HoCr2Si2 (I4/mmm) by r2SCAN meta-GGA -> mean on site force constant (Ho) 124 N/m, mean on site force constant (Cr) 157 N/m, mean on site force constant (Si) 176 N/m
thulium vanadate (I4_1/amd) by r2SCAN meta-GGA -> mean on site force constant (Tm) 216 N/m, mean on site force constant (V) 826 N/m, mean on site force constant (O) 254 N/m
Cu2HgGeSe2S2 (Fmm2) by r2SCAN meta-GGA -> mean on site force constant (Cu) 60 N/m, mean on site force constant (Hg) 64 N/m, mean on site force constant (Ge) 201 N/m, mean on site force constant (Se) 134 N/m, mean on site force constant (S) 134 N/m
zinc thioaluminate (I-4) by r2SCAN meta-GGA -> mean on site force constant (Zn) 107 N/m, mean on site force constant (Al) 211 N/m, mean on site force constant (S) 162 N/m
MgMnF5 (P-1) by r2SCAN+U -> mean on site force constant (Mg) 172 N/m, mean on site force constant (Mn) 426 N/m, mean on site force constant (F) 132 N/m
CuMg2(PO4)2 (P-1) by r2SCAN meta-GGA -> mean on site force constant (Cu) 224 N/m, mean on site force constant (Mg) 169 N/m, mean on site force constant (P) 1014 N/m, mean on site force constant (O) 356 N/m
CoMn4O8 (C2/m) by r2SCAN+U -> mean on site force constant (Co) 469 N/m, mean on site force constant (Mn) 341 N/m, mean on site force constant (O) 224 N/m
AgGa5S8 (P-42m) by r2SCAN meta-GGA -> mean on site force constant (Ag) 51 N/m, mean on site force constant (Ga) 180 N/m, mean on site force constant (S) 151 N/m
orthorhombic calcium stannate by r2SCAN meta-GGA -> mean on site force constant (Ca) 129 N/m, mean on site force constant (Sn) 427 N/m, mean on site force constant (O) 193 N/m
InWO4 (Cmmm) by r2SCAN+U -> mean on site force constant (In) 270 N/m, mean on site force constant (W) 507 N/m, mean on site force constant (O) 233 N/m
BiCdS2Cl (Pnma) by r2SCAN meta-GGA -> mean on site force constant (Bi) 108 N/m, mean on site force constant (Cd) 72 N/m, mean on site force constant (S) 105 N/m, mean on site force constant (Cl) 45 N/m
titanite-type NaTiO(PO4) by r2SCAN meta-GGA -> mean on site force constant (Na) 56 N/m, mean on site force constant (Ti) 380 N/m, mean on site force constant (P) 963 N/m, mean on site force constant (O) 316 N/m
Ba4AlSbO8 (Cmmm) by r2SCAN meta-GGA -> mean on site force constant (Ba) 123 N/m, mean on site force constant (Al) 203 N/m, mean on site force constant (Sb) 567 N/m, mean on site force constant (O) 155 N/m
rubidium perbromate (Pnma) by r2SCAN meta-GGA -> mean on site force constant (Rb) 31 N/m, mean on site force constant (Br) 1042 N/m, mean on site force constant (O) 249 N/m
PrRu2P2 (I4/mmm) by r2SCAN meta-GGA -> mean on site force constant (Pr) 81 N/m, mean on site force constant (Ru) 268 N/m, mean on site force constant (P) 192 N/m
Sr3SiP4 (Pnma) by r2SCAN meta-GGA -> mean on site force constant (Sr) 76 N/m, mean on site force constant (Si) 194 N/m, mean on site force constant (P) 124 N/m